Calculated properties

r²SCAN+D3(BJ) run on CoMnS₂ [P4̄m2], nanosheet, 3-layer finished: cleavage energy = 0.47 J/m²
r²SCAN run on CoPtO₂ delafossite, Re atom occupying a Pt lattice site (Re_{Pt}), on 1 of 7 sublattice sites (remark: doubtful) finished: largest spin moment on one atom = 1.214 μB
GGA-PBEsol run on Sc4ZrRh5 [P4/mmm], (110) surface, 9.0 Å film finished: surface energy = 1.76 J/m²
r²SCAN run on Mn₄TaHf₃ [P4/mmm] (remark: doubtful) finished: bulk modulus = 56 GPa
r²SCAN run on Ni₂PdB [Cmcm] finished: density of states within about 0.2 eV of the Fermi level = 0.595 states/eV per atom
HISS run on LaTi2Ga4 [I4/mmm], (101) surface, 12.7 Å film (remark: doubtful: it includes the strain energy of another functional's geometry) finished: surface energy = 1.36 J/m²
GGA-PBEsol run on CdZn₃Ca₄ [Fmmm] finished: density of states within about 0.4 eV of the Fermi level = 0.669 states/eV per atom
LDA+U run on gadolinium sesquitelluride (Gd₂Te₃) [Pnma], (001)-oriented surface, t_film = 11.6 Å finished: net moment = 2.80 μB per atom
LAK run on Sr₄SeTe₃ [Cmmm] finished: energy of formation = -1.99 eV per atom
r²SCAN run on BiLa₂SbTe₂ [P4̄m2], neutral Bi antisite on the La site (Bi_{La}), supercell of 24 atoms finished: calculated gap between filled and empty levels = 0.000 eV
GGA-PBEsol run on Ca2Ag [I4/mcm] (remark: without LO-TO splitting) finished: top optical phonon = 179 cm⁻¹
r²SCAN run on Co₁₂Y₂P₇ [P6̄], As atom occupying a P lattice site (As_{P}) (site 1 of 3), on 1 of 14 sublattice sites finished: substitution energy = 1.11 eV
HSE run on PtSnO₄ [I4₁md], (110)-oriented surface, t_film = 9.3 Å finished: electron affinity = 6.02 eV
r²SCAN+D3(BJ)-ATM run on GaVO4 [C2/m], (001) surface, 18.6 Å film finished: ionization potential = 7.25 eV
TASK run on Sc₂S₂Se [Immm], P atom occupying a Se lattice site (P_{Se}), on 1 of 7 sublattice sites finished: net spin moment of the cell = 1 μB
GGA-PBEsol run on Ga₂Co₂Sr [I4/mmm], (100)-oriented surface, t_film = 4.1 Å finished: work function = 3.45 eV
GGA-PBEsol run on In2GaP3 [Pmm2], neutral In vacancy (site 1 of 3), 24-atom cell finished: mean outward shift of the defect site's first shell of neighbours = -0.276 Å, largest shift of a host atom = 0.398 Å
N12 run on Bi₂PtNi [P3̄m1] (remark: doubtful: it includes the strain energy of another functional's geometry) finished: energy of formation = -0.20 eV per atom
vdW-DF3-opt2 run on Zn₃NiPt [C2/c], (001)-oriented surface, t_film = 8.6 Å (remark: doubtful: it includes the strain energy of another functional's geometry) finished: surface energy = 1.41 J/m²
SevenNet-0 (machine-learned potential) run on Y2Co3RhB4C2 [C222] finished: transverse speed of sound in a polycrystal = 2.845 km/s, elastic Debye temperature = 427.1 K
HSE run on ZrHfS₂Te₂, nanosheet finished: electron affinity = 4.81 eV
r²SCAN run on Co₅Fe [P3̄m1], (101̄0)-oriented surface, t_film = 13.6 Å (remark: doubtful: the cells may differ in a second way, such as a distortion that only some of them made, so their differences needn't come from the stated change) finished: density of states within about 0.2 eV of the Fermi level = 0.879 states/eV per atom, spin polarisation near the Fermi level = -72.34 %, largest spin moment on one atom = 2.781 μB
optB88-vdW run on BiLa₃O₆ [R3̄], Lu atom occupying a La lattice site (Lu_{La}), on 1 of 12 sublattice sites finished: calculated widest gap near the Fermi level = 2.850 eV, calculated gap between filled and empty levels = 2.850 eV
GGA-PBEsol run on Co₃Ir₃Mo₂ [P6̄m2], Rh atom occupying a Co lattice site (Rh_{Co}), on 1 of 9 sublattice sites finished: density of states within about 0.4 eV of the Fermi level = 0.794 states/eV per atom, spin polarisation near the Fermi level = 3.49 %, net spin moment of the cell = 4.157 μB, largest spin moment on one atom = 0.645 μB